When As1 Ga1 P1 Tl1 (space group Pmm2) (+2% strain along [001], no Poisson relaxation) is calculated with DFT-PBEsol, the mean distance to the nearest neighbour is 2.482 Å, the shortest distance from Ga to its first shell of neighbours is 2.419 Å and the longest distance from Ga to its first shell of neighbours is 2.483 Å.